DFT results

cubic Laves phase ZrCr2
functional: r2SCAN+rVV10
remark: doubtful: the average over energy may be far from the value at the Fermi level itself, and can even change the other way
DOS near E_F (about ±0.4 eV): 0.804 states/eV per atom

La4Sc4Ge4CN (Cmmm)
functional: optB88-vdW
DOS near E_F (about ±0.4 eV): 0.525 states/eV per atom

AgNiTe2 (R-3m), neutral interstitial Ni (Ni_i), 28-atom simulation cell
functional: r2SCAN+rVV10
DOS near E_F (about ±0.4 eV): 0.547 states/eV per atom

Ni5Al (Cmmm), Sn-for-Al substitution (Sn_Al), 1 in every 6 substituted
functional: PBEsol
DOS near E_F (about ±0.4 eV): 1.240 states/eV per atom
spin polarization near E_F: -23.49 %
M_tot per cell: 6.775 Bohr magnetons
maximum spin magnetic moment on a single atom: 0.270 Bohr magnetons

TiCu3Zn4 (P4/mmm), Mn-for-Cu substitution (Mn_Cu) (site 2 of 3), 1 in every 12 substituted
functional: BEEF-vdW
DOS near E_F (about ±0.4 eV): 0.462 states/eV per atom

B2 RuSi, Pt-for-Si substitution (Pt_Si), 1 in every 16 substituted
functional: HSE06
DOS near E_F (about ±0.4 eV): 0.175 states/eV per atom

L12 Pt3Ag, As-for-Ag substitution (As_Ag), 1 in every 8 substituted
functional: PBEsol
DOS near E_F (about ±0.4 eV): 0.836 states/eV per atom

Mg3Rh2PdIn3 (P-62m), neutral In vacancy, 27-atom cell
functional: HSE06
DOS near E_F (about ±0.4 eV): 0.362 states/eV per atom

YTi2Rh2 (I4/mmm), neutral interstitial H atom (H_i), 25-atom simulation cell
functional: r2SCAN
DOS near E_F (about ±0.4 eV): 0.832 states/eV per atom

TaNb2 (Cmmm), neutral antisite Ta on the Nb sublattice (Ta_Nb) (next to 4 Nb and 4 Ta), 24-atom simulation cell
functional: r2SCAN
DOS near E_F (about ±0.4 eV): 1.318 states/eV per atom

NpIr2Si2 (Cmme)
functional: r2SCAN+SOC
remark: not the ground state
DOS near E_F (about ±0.4 eV): 0.767 states/eV per atom
maximum spin magnetic moment on a single atom: 3.356 Bohr magnetons
magnitude of the largest atomic orbital magnetic moment: 1.751 Bohr magnetons

In3NPSb (Cm)
functional: r2SCAN
DOS near E_F (about ±0.4 eV): 0.157 states/eV per atom

CuIn2Sn2 (C2/c)
functional: r2SCAN
DOS near E_F (about ±0.4 eV): 0.397 states/eV per atom

Hf4PdCu (Cmmm), Fe substituting for Cu, 1 in 6
functional: PBEsol
DOS near E_F (about ±0.4 eV): 0.685 states/eV per atom

Ti2Ir3Rh3 (P-6m2), Ta-for-Ti substitution (Ta_Ti) (site 2 of 2), 1 in every 6 substituted
functional: PBEsol
DOS near E_F (about ±0.4 eV): 0.800 states/eV per atom

Ti4TaNbP2 (Amm2)
functional: N12
DOS near E_F (about ±0.4 eV): 0.732 states/eV per atom
ΔE_mix vs. Cmcm Ti2TaP and Cmcm Ti2NbP: 0.098 meV atom⁻¹